InI⁻ formation by electron attachment to gas-phase InFI with loss of a neutral fluorine atom by CCSD(T)//ωB97X-D3(BJ) (remark: not checked against measurements) → E$_{th}$ (thermochemical, 0 K) 2.18 eV